Computed values

Formula	Space group	System	Functional	Remark	Result
BaMg2PtAu	I4mm	-	r2SCAN+D3(BJ)	-	computed VBM–CBM gap 0.00 eV
MgY6Ru5(001) slab	Immm	film thickness 21.6 Å	hybrid DFT (HSE06)	doubtful: it includes the strain energy of another functional's geometry	surface energy per unit area 1.72 J m-2
alpha-TiCr2	-	-	PBEsol+DMFT	-	maximum PM-phase persistent d-shell moment 0.142 μB; largest instantaneous d-shell magnetic moment 1.992 μB
Mn2Rh3Ge	P-3m1	neutral Rh on the Ge site, 36-atom simulation cell, with respect to the elemental phases	mBEEF	doubtful: it includes the strain energy of another functional's geometry	E_form 2.82 eV
La2Rh2Ga(110) slab	Cmce	film thickness 10.1 Å	SG4	-	E_vac − E_F 2.96 eV
Si7C	Pm	P dopant on a Si site (site 5 of 7), 1.79% P substitution	DFT (PBEsol)	-	N(E) within ~0.4 eV of E_F 0.133 states/eV per atom
perovskite strontium hafnium sulfide(100) slab	-	film thickness 10.6 Å	DFT (PBEsol)	-	ionization energy 6.06 eV
TiMo3N4	P63/mmc	S dopant on a N site (next to 6 Mo), 1 out of 16	hybrid DFT (HSE06)	-	N(E) within ~0.4 eV of E_F 0.422 states/eV per atom
CaTl2Br4(001) slab	C2/m	film thickness 15.8 Å	GAM	-	electron affinity 2.65 eV
IrCo2	P-6m2	-	DFT (PBEsol)	not the ground state	transverse acoustic velocity v_T in polycrystalline form 3.071 km/s; Debye temperature from elastic wave velocities 446.1 K
Zn2VO4	Fd-3m	-	DFT (r2SCAN)	-	magnetic moment 0.14 μ_B/atom
Au2InSn2Sb	R3m	neutral Au on the Sn site (next to 4 Au, 3 Sb and 3 Sn), supercell size: 24 atoms	hybrid DFT (HSE06)	-	N(E) within ~0.4 eV of E_F 0.299 states/eV per atom